| compound | space group | case | method | remark | result |
|---|---|---|---|---|---|
| In5AsSb4 | R3m | +4.5% biaxial strain in the (0001) plane, other dimensions held | r²SCAN | - | average nearest-neighbor distance ⟨d_NN⟩ 2.841 Å; distance from antimony to the closest atom in its first coordination shell 2.879 Å; longest Sb–neighbour distance in the first coordination sphere 2.914 Å |
| Ag₄CuAuNb₂Te₈ | I4̄m2 | at a pressure of 3 GPa | HSE | - | V/N 29 Å3/atom |
| MgZnPt6 | Fm-3m | -1.6% biaxial strain in the (111) plane | HSE | - | calculated bandgap energy 0.0 eV |
| C24H10F24N10Rh2 | P-1 | - | rVV10 | without LO-TO splitting | top zone-centre optical mode 3222 1/cm |